[r2SCAN-D4//ωB97X-D3(BJ)] gaseous Nb(OEt)2⁻, triplet, anion of: diethoxoniobium (remark: the singlet is spin-contaminated, so the true gap is probably about twice this): singlet–triplet electronic energy gap (ES − ET) = 0.05 eV
[PBE0-D3(BJ)//ωB97X-D3(BJ)] gaseous VOCl2⁻, triplet, anion of: dichlorooxovanadium (remark: the singlet is spin-contaminated, so the true gap is probably about twice this): singlet–triplet electronic energy gap (ES − ET) = 0.33 eV
[B2GP-PLYP-D3(BJ)//ωB97X-D3(BJ)] gaseous MoCpCl2⁻, triplet, anion of: dichloro(cyclopentadienyl)molybdenum (remark: the singlet is spin-contaminated, so the true gap may differ much): singlet–triplet electronic energy gap (ES − ET) = 0.33 eV
[r2SCAN-D4//ωB97X-D3(BJ)] gaseous MoMe3⁺, triplet, cation of: trimethylmolybdenum (remark: the singlet is spin-contaminated, so the true gap is probably about twice this): singlet–triplet electronic energy gap (ES − ET) = 0.23 eV
[ωB97M-V//ωB97X-D3(BJ)] gaseous Ir(CNMe)⁺, triplet, cation of: (methyl isocyanide)iridium (remark: the singlet is spin-contaminated, so the true gap is probably about twice this): singlet–triplet electronic energy gap (ES − ET) = 0.22 eV
[r2SCAN-D4//ωB97X-D3(BJ)] gaseous WCl5(OMe2)⁻, triplet, anion of: pentachloro(dimethyl ether)tungsten (remark: the singlet is spin-contaminated, so the true gap is probably about twice this): singlet–triplet electronic energy gap (ES − ET) = 0.33 eV
[r2SCAN-D4//ωB97X-D3(BJ)] gaseous MoOCl(OiPr), name: chloro(isopropoxo)oxomolybdenum (remark: the singlet is spin-contaminated, so the true gap may differ much): singlet–triplet electronic energy gap (ES − ET) = 0.15 eV
[r2SCAN-D4//ωB97X-D3(BJ)] gaseous SI⁺, triplet, cation of: sulfur monoiodide (remark: the singlet is spin-contaminated, so the true gap is probably about twice this): singlet–triplet electronic energy gap (ES − ET) = 0.28 eV
[ωB97M-V//ωB97X-D3(BJ)] gaseous SiH⁻, triplet, anion of: silylidyne radical (remark: the singlet is spin-contaminated, so the true gap is probably about twice this): singlet–triplet electronic energy gap (ES − ET) = 0.27 eV
[B2GP-PLYP-D3(BJ)//ωB97X-D3(BJ)] gaseous RuF2(NH2)⁺, triplet, cation of: amidodifluororuthenium (remark: the singlet is spin-contaminated, so the true gap is probably about twice this; spin-contaminated): singlet–triplet electronic energy gap (ES − ET) = 0.07 eV
[r2SCAN-D4//ωB97X-D3(BJ)] gaseous VOBr, name: bromooxovanadium (remark: the singlet is spin-contaminated, so the true gap is probably about twice this): singlet–triplet electronic energy gap (ES − ET) = 0.18 eV
[r2SCAN-D4//ωB97X-D3(BJ)] gaseous Mo(CO)(PMe3), name: carbonyl(trimethylphosphine)molybdenum (remark: the singlet is spin-contaminated, so the true gap is probably about twice this): singlet–triplet electronic energy gap (ES − ET) = 0.19 eV
[r2SCAN-D4//ωB97X-D3(BJ)] gaseous Ti(OEt)⁻, triplet, anion of: ethoxotitanium (remark: the singlet is spin-contaminated, so the true gap is probably about twice this): singlet–triplet electronic energy gap (ES − ET) = 0.38 eV
[r2SCAN-D4//ωB97X-D3(BJ)] gaseous Zr(NEtMe)⁻, triplet, anion of: (ethylmethylamido)zirconium (remark: the singlet is spin-contaminated, so the true gap is probably about twice this): singlet–triplet electronic energy gap (ES − ET) = 0.21 eV
[PBE0-D3(BJ)//ωB97X-D3(BJ)] gaseous SMe⁺, triplet, cation of: methanethiyl radical (remark: the singlet is spin-contaminated, so the true gap is probably about twice this): singlet–triplet electronic energy gap (ES − ET) = 0.38 eV
[r2SCAN-D4//ωB97X-D3(BJ)] gaseous Ti(NH2)⁺, triplet, cation of: amidotitanium (remark: the singlet is spin-contaminated, so the true gap is probably about twice this): singlet–triplet electronic energy gap (ES − ET) = 0.45 eV
[B2GP-PLYP-D3(BJ)//ωB97X-D3(BJ)] gaseous MoCl3(PMe3)2⁺, triplet, cation of: trichlorobis(trimethylphosphine)molybdenum (remark: the singlet is spin-contaminated, so the true gap is probably about twice this): singlet–triplet electronic energy gap (ES − ET) = 0.36 eV
[B2GP-PLYP-D3(BJ)//ωB97X-D3(BJ)] gaseous Ir(CO)(NH3)⁺, triplet, cation of: ammine(carbonyl)iridium (remark: the singlet is spin-contaminated, so the true gap is probably about twice this): singlet–triplet electronic energy gap (ES − ET) = 0.25 eV
[ωB97M-V//ωB97X-D3(BJ)] gaseous MoClBr4⁻, triplet, anion of: tetrabromochloromolybdenum (remark: the singlet is spin-contaminated, so the true gap is probably about twice this): singlet–triplet electronic energy gap (ES − ET) = 0.36 eV
[B2GP-PLYP-D3(BJ)//ωB97X-D3(BJ)] gaseous Nb(SH)4⁻, triplet, anion of: tetrakis(sulfanyl)niobium (remark: the singlet is spin-contaminated, so the true gap may differ much; a ground state's spin is unsure): singlet–triplet electronic energy gap (ES − ET) = 0.00 eV
[ωB97M-V//ωB97X-D3(BJ)] gaseous MoCl3(NCMe)⁺, triplet, cation of: (acetonitrile)trichloromolybdenum (remark: the singlet is spin-contaminated, so the true gap is probably about twice this): singlet–triplet electronic energy gap (ES − ET) = 0.33 eV
[PBE0-D3(BJ)//ωB97X-D3(BJ)] gaseous FeCpCl(CO), name: carbonylchloro(cyclopentadienyl)iron (remark: the singlet is spin-contaminated, so the true gap may differ much; a ground state's spin is unsure): singlet–triplet electronic energy gap (ES − ET) = 0.29 eV
[PBE0-D3(BJ)//ωB97X-D3(BJ)] gaseous RuEt⁺, triplet, rearranged, cation of: ethylruthenium (remark: the singlet is spin-contaminated, so the true gap is probably about twice this): singlet–triplet electronic energy gap (ES − ET) = 0.40 eV
[PBE0-D3(BJ)//ωB97X-D3(BJ)] gaseous TeO, name: tellurium monoxide (remark: the singlet is spin-contaminated, so the true gap is probably about twice this): singlet–triplet electronic energy gap (ES − ET) = 0.28 eV
[PBE0-D3(BJ)//ωB97X-D3(BJ)] gaseous GeMe⁻, triplet, anion of: methylgermanium (remark: the singlet is spin-contaminated, so the true gap is probably about twice this): singlet–triplet electronic energy gap (ES − ET) = 0.24 eV
[r2SCAN-D4//ωB97X-D3(BJ)] gaseous ZrCpH, name: (cyclopentadienyl)hydridozirconium (remark: the singlet is spin-contaminated, so the true gap is probably about twice this): singlet–triplet electronic energy gap (ES − ET) = 0.15 eV
[r2SCAN-D4//ωB97X-D3(BJ)] gaseous Ir(NH2), name: amidoiridium (remark: the singlet is spin-contaminated, so the true gap is probably about twice this): singlet–triplet electronic energy gap (ES − ET) = 0.24 eV
[ωB97M-V//ωB97X-D3(BJ)] gaseous MoCl4(OtBu)⁻, triplet, anion of: (tert-butoxo)tetrachloromolybdenum (remark: the singlet is spin-contaminated, so the true gap is probably about twice this): singlet–triplet electronic energy gap (ES − ET) = 0.33 eV
[ωB97M-V//ωB97X-D3(BJ)] gaseous Fe(CO)3, name: tricarbonyliron (remark: the singlet is spin-contaminated, so the true gap is probably about twice this): singlet–triplet electronic energy gap (ES − ET) = 0.39 eV
[PBE0-D3(BJ)//ωB97X-D3(BJ)] gaseous Mo(NtBu)F⁺, triplet, cation of: (tert-butylimido)fluoromolybdenum (remark: the singlet is spin-contaminated, so the true gap is probably about twice this): singlet–triplet electronic energy gap (ES − ET) = 0.38 eV
[r2SCAN-D4//ωB97X-D3(BJ)] gaseous Si(OSiH3)⁻, triplet, anion of: (siloxo)silicon (remark: the singlet is spin-contaminated, so the true gap is probably about twice this): singlet–triplet electronic energy gap (ES − ET) = 0.18 eV
[PBE0-D3(BJ)//ωB97X-D3(BJ)] gaseous Nb(NMe2)3, name: tris(dimethylamido)niobium: singlet–triplet electronic energy gap (ES − ET) = 0.34 eV